Simulation summary

ordered GeSe<sub>0.75</sub>S<sub>0.25</sub> (P-1, No. 2), substitutional tin impurity at the sulfur site (SnS), ordered phase of the alloy by DD-RSH-CAM => shortest Sn–Ge bond length, q = +4 2.70 Å, off-center distance of the Sn dopant, charge state +4 1.77 Å, shortest Sn–Ge bond length, q = +2 2.69 Å, off-center distance of the Sn dopant, charge state +2 0.65 Å, shortest Sn–Ge bond length, q = 0 2.70 Å, off-center distance of the Sn dopant, charge state 0 0.14 Å